Calculated properties

We ran r2SCAN+rVV10//rev-vdW-DF2 on the reaction Ti(cyclo[CCHCHCHCH])(N(CH3)2)3* → Ti(N(CH3)2)3* + cyclo[CCHCHCHCH]* on Si-terminated C54-TiSi2(111) (remark: this method puts whole depositions too far uphill; the surface itself rearranges) and found that its reaction energy at infinite separation of the adsorbed species is -0.13 eV.
We ran PBEsol + Landauer transport on Mo at the (10-13)[1-210] symmetric tilt boundary in hexagonal close-packed Ru (on Ru sites, solute coverage 1.5 atoms/nm²) (remark: the same calculation in r2SCAN missed its lab check on pure metals' clean boundaries; may not be converged) and found that its excess specific resistance relative to the clean boundary is 0.029 fΩ m², its resistance-area product is 0.349 fΩ m², its 1 − T̄ (T̄ = mean electron transmission probability) is 37.9 % and its areal Landauer conductance is 1.087 ×10¹⁵ S/m².
We ran HSE06 on r2SCAN geometries on an In atom (bonded to 5 O; 3.79 Å from the defect) at interstitial H (charge +1; as a hydroxyl; nearest metals Ga at 2.5 Å, In at 2.7 Å, Ga at 2.9 Å, Ga at 3.2 Å and In at 3.2 Å) in amorphous In-Ga oxide (In:Ga = 3:1) (remark: such values missed their lab check, which had only other elements; a learned potential made the glass) and found that its quadrupole coupling constant C_Q of ¹¹⁵In is -172 MHz.
When wurtzite AlN doped with La (8.33% of all cation sites), with the dopants filling adjacent c-planes in sequence (unstrained Al44La4N48 supercell) is calculated with r2SCAN+rVV10 (remark: not checked against measurements), the a-axis lattice parameter is 3.170 Å and the lattice constant c is 5.103 Å.